Formula  Symmetry  Theory  ΔE_f [eV atom⁻¹]
monoclinic Zr2PdSi2  C2/m  GGA-PBEsol  -1.02